Simulation summary

At the DFT-r2SCAN level, the (0001) surface of Hf2Ga3C4 (space group P63/mmc) shows a surface energy γ of 0.70 J/m^2.
At the r²SCAN+U+rVV10 level, the (110) surface of Ca3CoMnO6 (space group C2/c, no. 15) shows a surface energy γ of 1.59 J/m^2.
At the DFT-r2SCAN level, the (100) surface of CeAsO (space group I4/mmm) (remark: perhaps lowered by a distortion) shows a surface energy γ of 0.70 J/m^2.
According to r²SCAN+U, the (011) surface of dittmarite-type KMnPO4·H2O (remark: may be polar) has a surface energy γ of 0.50 J/m^2.
At the DFT-r2SCAN level, the (151) surface of Zr2HgIn3 (space group Cmmm) shows a surface energy γ of 1.15 J/m^2.
At the DFT-PBEsol level, the (131) surface of ScGe2 (space group Cmcm) shows a surface energy γ of 1.23 J/m^2.
At the r²SCAN+rVV10 level, the (215) surface of Sc4TaRu5 (space group P4/mmm, no. 123) shows a surface energy γ of 2.69 J/m^2.
At the r²SCAN+rVV10 level, the (11-20) surface of CdGaSbS (space group R3m, no. 160) shows a surface energy γ of 0.56 J/m^2.
According to DFT-PBEsol, the (100) surface of Sc2TiIr5B2 (space group P4/mbm, no. 127) has a surface energy γ of 2.75 J/m^2.
According to r²SCAN+rVV10, the (010) surface of La5Sn2Ge (space group Pbam) has a surface energy γ of 1.02 J/m^2.
At the DFT-r2SCAN level, the (20-21) surface of Zr2GeTe (space group P6_3/mmc, no. 194) shows a surface energy γ of 1.22 J/m^2.
According to DFT-r2SCAN, the (110) surface of Tl8Ti8W7SeO40F8 (space group C2, no. 5) has a surface energy γ of 0.51 J/m^2.
At the r²SCAN+rVV10 level, the (100) surface of Bi3Te2Se2 (space group C2/m, no. 12) shows a surface energy γ of 0.31 J/m^2.
According to DFT-r2SCAN, the (20-1) surface of Sr2IrTaO6 (space group C2/m, no. 12) has a surface energy γ of 1.67 J/m^2.
At the DFT-r2SCAN level, the (010) surface of Li5ReN4 (space group Pmmn) shows a surface energy γ of 1.02 J/m^2.
According to DFT-r2SCAN, the (101) surface of FeNi5 (space group C2/m, no. 12) has a surface energy γ of 2.21 J/m^2.
At the r²SCAN+rVV10 level, the (102) surface of V6O11 (space group P-1, no. 2) shows a surface energy γ of 1.35 J/m^2.
According to DFT-r2SCAN, the (11-20) surface of trigonal LiNbO3 has a surface energy γ of 1.19 J/m^2.
At the DFT-r2SCAN level, the (10-11) surface of NdP3O9·3H2O (space group P-6, no. 174) (remark: perhaps lowered by a distortion) shows a surface energy γ of 0.54 J/m^2.
According to DFT-r2SCAN, the (14-50) surface of Zr3Pd4 (space group R-3, no. 148) has a surface energy γ of 1.57 J/m^2.
At the DFT-r2SCAN level, the (0001) surface of Bi16AuSc15S48 (space group R3, no. 146) shows a surface energy γ of 0.48 J/m^2.
According to DFT-r2SCAN, the (100) surface of Zr2Co2Zn (space group P4/mbm) has a surface energy γ of 1.83 J/m^2.
According to DFT-PBEsol, the (001) surface of Ti3P-type Ta3Si has a surface energy γ of 2.93 J/m^2.
According to DFT-r2SCAN, the (100) surface of HfSi26C27 (space group F-43m, no. 216) (remark: may be polar) has a surface energy γ of 3.51 J/m^2.
According to r²SCAN+rVV10, the (001) surface of Ca2ZnAsN (space group P2_1/m, no. 11) has a surface energy γ of 0.88 J/m^2.
At the r²SCAN+rVV10 level, the (102) surface of In2SiSe (space group I-42d, no. 122) shows a surface energy γ of 0.72 J/m^2.
According to DFT-r2SCAN, the (102) surface of Ag2CuSbS4 (space group I-42m, no. 121) has a surface energy γ of 0.33 J/m^2.
According to DFT-r2SCAN, the (10-12) surface of hexagonal HfB2 has a surface energy γ of 3.66 J/m^2.
According to DFT-r2SCAN, the (01-12) surface of Ba3SrNb2O9 (space group P-3m1) (remark: may be polar) has a surface energy γ of 1.13 J/m^2.
According to DFT-r2SCAN, the (10-11) surface of D024 HfPd3 has a surface energy γ of 2.05 J/m^2.
At the DFT-r2SCAN level, the (11-1) surface of Be8Cd8Sn16BiP31 (space group P1, no. 1) (remark: may be polar) shows a surface energy γ of 0.77 J/m^2.
At the DFT-r2SCAN level, the (100) surface of Ba4Fe4O11 (space group Amm2, no. 38) (remark: perhaps lowered by a distortion) shows a surface energy γ of 0.71 J/m^2.